r2SCAN-D4/SMD//B3LYP-D4 run on HF-mediated W–O bond scission in the WO3 model cluster WO2(OH)-OWO2OH in water, 3 extra explicit H2O, [etchant] = 1 M, incoming ligand coordinates to the metal first (remark: this method missed its lab check; the metal has fewer neighbors than in many solids, so may react far more easily than its film; the metal may hold too few waters; ωB97M-V's barriers on metals are below measured ones; forms with a further bridge, which can be much lower, were left out) finished: largest free energy barrier at 25 °C measured from the reactants or any preceding minimum = 45.3 kJ/mol, log10 of the Eyring rate constant per bond (s⁻¹) at 25 °C and 1 M etchant = 4.9
LC-ωPBE-D3(BJ)/SMD//B3LYP-D4 run on HF-mediated In–As bond scission in the InAs model cluster In(OH)2(H2O)-AsH2 in water, 2 extra explicit H2O, [etchant] = 1 M, incoming ligand coordinates to the metal first (remark: this method missed its lab check; the metal has fewer neighbors than in many solids, so may react far more easily than its film; the metal may hold too few waters; ωB97M-V's barriers on metals are below measured ones) finished: largest free energy barrier at 25 °C measured from the reactants or any preceding minimum = 84.1 kJ/mol, log10 of the Eyring rate constant per bond (s⁻¹) at 25 °C and 1 M etchant = -1.9